## Ag5Pt2Ni2 in Immm, orthorhombic
DFT-HSE06 results
remark: doubtful: it includes the strain energy of another functional's geometry
alloy formation enthalpy from the I4/mmm parent compounds Ni4Ag5 and Pt4Ag5: -111.8 meV per atom